Calculated properties

## clean Co(0001) single-crystal surface, ordered monolayer of the carboxylic acid C3H6O2 (R-COOH → RCOO* + ½ H2, R = ethyl)
r²SCAN+rVV10 on rev-vdW-DF2 geometries results
remark: this kind of calculation missed its lab check
optimal packing density among 3.81, 4.76 and 5.44 (lowest energy per molecule): 4.76 molecules/nm²

## clean Mo(110) single-crystal surface, ordered monolayer of the sulfonic acid C12H26O3S (R-SO3H → RSO3* + ½ H2, R = dodecyl)
r²SCAN+rVV10 on rev-vdW-DF2 geometries results
remark: this kind of calculation missed its lab check
optimal packing density among 3.58, 4.09 and 4.77 (lowest energy per molecule): 4.77 molecules/nm²